{"compound": "In2Sb2TeSe5", "system": "sheet", "method": "PBEsol", "calculated band gap [eV]": 0.61}
{"compound": "2H-CuGaO2", "space_group": "P63/mmc", "method": "r2SCAN+D3(BJ)-ATM", "calculated band gap [eV]": 1.35, "expt.": "CuGaO2 (phase not stated): optical gap 3.6 eV (direct absorption edge, at F and L points)"}
{"compound": "Cs2GeCl6", "space_group": "Fm-3m", "system": "(111)-oriented surface, 17.1 Å thick film", "method": "HSE06@PBE", "calculated band gap [eV]": 3.49}
{"compound": "ZrS2", "space_group": "P-3m1", "system": "two-dimensional structure, N = 3 layers", "method": "HSE06@PBE", "calculated band gap [eV]": 1.96, "expt.": "bulk ZrS2 (C6, P-3m1): band gap 1.68 eV (indirect)"}
{"compound": "zinc-blende AlN", "method": "HSE06+D3(BJ)", "calculated band gap [eV]": 4.57, "expt.": "band gap 5.34 eV (zinc blende, indirect)"}
{"compound": "In6Se5S", "space_group": "Cm", "method": "r2SCAN+D3(BJ)", "calculated band gap [eV]": 0.89}
{"compound": "Ga2AlAs2Sb", "space_group": "P3m1", "system": "(11-20)-oriented surface, 10.4 Å thick film", "method": "PBEsol", "calculated band gap [eV]": 0.68}
{"compound": "Bi2O3", "space_group": "R-3c", "method": "r2SCAN", "calculated band gap [eV]": 2.40, "expt.": "Bi2O3 (α, monoclinic, P21/c): band gap 2.85 eV"}
{"compound": "ordered GeSe0.5Te0.5", "space_group": "P2_1/m", "method": "vdW-DF-cx", "calculated band gap [eV]": 0.22}
{"compound": "MoSeTe", "space_group": "P3m1", "method": "LDA", "remark": "doubtful: the gap is so narrow that the bands may be crossed or inverted", "calculated band gap [eV]": 0.14}
{"compound": "SnSi2Ge3", "space_group": "I-4m2", "system": "(100)-oriented surface, H-capped slab of thickness 6.1 Å", "method": "HSE06", "calculated band gap [eV]": 1.75}
{"compound": "ordered CdS0.75Se0.25", "space_group": "P3m1", "method": "HSE06@PBE", "calculated band gap [eV]": 1.55}